Relaxed structures from a DFT study of a free-standing 1.02 nm diameter [100] nanowire of Nb3Al (Pm-3n); 24 atoms per repeat

They can include metastable forms, forms that only their symmetry keeps from distorting, and reference structures, such as a clean host or a free molecule. Many lattices were held, and may come from another functional.

A wire (6 Al and 18 Nb atoms), relaxed in PBEsol:
24
Lattice="5.2049 0 0 0 21.4 0 0 -10.7 18.5329" pbc="T F F"
Nb 5.185 6.412 5.493
Al 2.581 6.53 6.637
Nb 1.238 4.143 6.747
Al 2.599 1.602 6.783
Nb 3.912 4.122 6.778
Nb 1.242 8.886 6.898
Nb 3.932 8.889 6.882
Nb 5.148 1.671 7.903
Nb 5.177 6.728 7.969
Nb 3.011 0.42 9.245
Nb 2.601 2.866 9.249
Al 5.201 4.096 9.219
Nb 2.591 5.386 9.246
Nb 2.581 8.147 9.299
Al 5.189 9.347 9.311
Nb 5.137 1.692 10.609
Nb 5.172 6.565 10.621
Al 2.582 1.604 11.711
Nb 1.23 4.135 11.726
Nb 3.92 4.108 11.682
Nb 3.924 8.885 11.697
Nb 1.234 8.898 11.757
Al 2.573 6.536 11.857
Nb 5.201 6.734 13.076

A wire (6 Al and 18 Nb atoms), relaxed in PBEsol:
24
Lattice="5.2049 0 0 0 21.4 0 0 -10.7 18.5329" pbc="T F F"
Nb 0 6.474 5.462
Al 2.602 6.529 6.638
Al 2.602 1.607 6.818
Nb 1.266 4.138 6.793
Nb 3.939 4.138 6.793
Nb 1.256 8.884 6.854
Nb 3.949 8.884 6.854
Nb 0 6.685 7.934
Nb 0 1.66 7.986
Nb 2.602 0.42 9.266
Nb 2.602 2.891 9.266
Al 0 4.118 9.266
Nb 2.602 5.414 9.266
Nb 2.602 8.182 9.266
Al 0 9.378 9.266
Nb 0 1.66 10.547
Nb 0 6.685 10.599
Al 2.602 1.607 11.715
Nb 1.266 4.138 11.74
Nb 3.939 4.138 11.74
Nb 1.256 8.884 11.679
Nb 3.949 8.884 11.679
Al 2.602 6.529 11.895
Nb 0 6.474 13.071

A wire (6 Al and 18 Nb atoms), relaxed in r2SCAN:
24
Lattice="5.2049 0 0 0 21.4 0 0 -10.7 18.5329" pbc="T F F"
Nb 5.19 6.505 5.441
Al 2.592 6.545 6.645
Nb 1.233 4.132 6.713
Al 2.606 1.566 6.766
Nb 3.919 4.105 6.752
Nb 3.947 8.944 6.814
Nb 1.252 8.913 6.892
Nb 5.155 1.642 7.872
Nb 5.178 6.703 7.938
Nb 3.007 0.365 9.246
Al 0.001 4.073 9.226
Nb 2.59 5.371 9.247
Nb 2.609 2.822 9.25
Nb 2.585 8.126 9.275
Al 0.014 9.349 9.313
Nb 5.161 1.655 10.634
Nb 5.15 6.572 10.64
Nb 3.892 8.905 11.65
Al 2.611 1.572 11.731
Nb 3.919 4.112 11.72
Nb 1.229 4.095 11.759
Al 2.529 6.556 11.849
Nb 1.214 8.972 11.908
Nb 5.168 6.799 13.113

A wire (6 Al and 18 Nb atoms, net moment 3.5 μB), relaxed in r2SCAN:
24
Lattice="5.2049 0 0 0 21.4 0 0 -10.7 18.5329" pbc="T F F"
Nb 5.192 6.524 5.446
Al 2.585 6.551 6.648
Nb 1.242 4.125 6.71
Al 2.596 1.559 6.757
Nb 3.92 4.098 6.76
Nb 3.956 8.931 6.849
Nb 1.228 8.927 6.876
Nb 5.141 1.632 7.864
Nb 5.184 6.662 7.937
Nb 2.989 0.363 9.238
Nb 2.612 2.823 9.246
Al 0.004 4.058 9.229
Nb 2.59 5.371 9.245
Nb 2.585 8.138 9.291
Al 5.199 9.315 9.322
Nb 5.152 1.641 10.622
Nb 5.166 6.558 10.64
Al 2.604 1.561 11.72
Nb 3.914 4.089 11.711
Nb 3.885 8.955 11.737
Nb 1.243 4.099 11.75
Al 2.56 6.563 11.846
Nb 1.243 8.952 11.842
Nb 5.167 6.905 13.109
